Calculated properties

With r2SCAN meta-GGA, we obtain for MnRh4CuAl2 (P4/mmm) a principal component of the electric field gradient at the manganese site of 0.08 ×10²¹ V/m², a Mn-site field-gradient asymmetry parameter of 0.19, a magnitude of C_Q(Mn) of 0.670 MHz, a highest pure quadrupole resonance frequency of manganese of 0.200 MHz, a principal component of the electric field gradient at the rhodium site of -1.95 ×10²¹ V/m² and a Rh-site field-gradient asymmetry parameter of 0.96.

With r2SCAN meta-GGA, we obtain for YMn6Co6 (Immm) a worst-axis ρ_0λ of 20.9 ×10⁻¹⁶ Ω m² and a degree of transport spin polarisation of 52 %.

Calculations on NaCoGaF6 (P-31c) with r2SCAN+U yield a NN Ga–F separation of 1.90 Å, a NN Co–F separation of 2.05 Å and a NN Na–F separation of 2.31 Å.

Calculations on Na2Cd(PO4)F (Pnma) with r2SCAN meta-GGA yield an elastic modulus c11 of 98.0 GPa, an elastic modulus c12 of 48.4 GPa, an elastic modulus c13 of 48.3 GPa, an elastic modulus c22 of 157 GPa, an elastic modulus c23 of 60.9 GPa and an elastic modulus c33 of 137 GPa.

With HSE06 hybrid DFT, we obtain for NbWSe5 (P2_1/m) a computed bandgap of 0.00 eV.

With r2SCAN+rVV10, we obtain for K2ThCl8 (C2/m) an energy separation between the two highest valence bands of 0.13 eV.

Calculations on Na3AlS3 (P2_1/c) with r2SCAN meta-GGA yield an electron DOS effective mass of 0.32 m0, an electron effective density of states (Nc) at 300 K of 4.6e+18 cm^-3, an energy separation to the next conduction band of 1.04 eV, a hole mass of 3.6 m0, a density of states effective mass of holes of 5.6 m0 and a N_v at 300 K of 3.3e+20 cm^-3.

With r2SCAN+U+rVV10 shifted to the HSE06 gap, we obtain for MnF4 (Pnma) an absorption threshold for vertical transitions at α = 1 μm⁻¹ of 3.87 eV, a computed E_onset − E_g of 0.34 eV, an absorption threshold for vertical transitions at α = 10 μm⁻¹ of 5.40 eV, an optical absorption coefficient for vertical transitions at a wavelength of 589 nm of 0.00 per μm and a η_max of an ideal 0.5 μm thick solar cell (direct transitions only) of 0.6 %.

Calculations on C20H22Mo2N2O8 (P-1) with r2SCAN+rVV10 yield a V/N of 9.6 Å^3/atom.

With r2SCAN meta-GGA, we obtain for CaPdAs2 (Cmcm) a plasma energy of 4.92 eV, a root-mean-square Fermi velocity of 7.72 ×10⁵ m/s, a ρ_0λ product of 16.8 ×10⁻¹⁶ Ω m², an ω_p,min of 2.79 eV, an ω_p,max of 6.58 eV and a resistivity–mean free path product along the best axis of 10.8 ×10⁻¹⁶ Ω m².

Calculations on Ce4PaO10 (I4/mmm) with r2SCAN meta-GGA yield a magnetic moment of 0.07 μB/atom.

Calculations on Sr2CaAl9 (R-3m) with r2SCAN meta-GGA yield a density of states at the Fermi level of 0.41 per eV per atom.

With r2SCAN+rVV10, we obtain for InSb3Te6 (P2_1/m) an In 5s orbital occupancy per atom of 1.2, a centre of gravity of the occupied In 5s states with respect to the top of the valence band of -5.80 eV, an In 5p orbital occupancy per atom of 1.7, a Sb 5s orbital occupancy per atom of 1.9, a centre of gravity of the occupied Sb 5s states with respect to the top of the valence band of -9.02 eV and a Sb 5p orbital occupancy per atom of 2.8.

Calculations on CaGa2P2 (P6_3/mmc) with r2SCAN meta-GGA yield a mean atoms-in-molecules (AIM) charge on Ca of 1.43 e, a mean atoms-in-molecules (AIM) charge on Ga of 0.63 e and a mean atoms-in-molecules (AIM) charge on P of -1.35 e.

With r2SCAN meta-GGA, we obtain for CaDyReH6 (F-43m) a mean atoms-in-molecules (AIM) charge on Ca of 1.46 e, a mean atoms-in-molecules (AIM) charge on Dy of 1.83 e, a mean atoms-in-molecules (AIM) charge on Re of -0.01 e and a mean atoms-in-molecules (AIM) charge on H of -0.55 e.

Calculations on CaNi2P2 (P-3m1) with r2SCAN meta-GGA yield a formation energy from the elements of -0.85 eV/atom.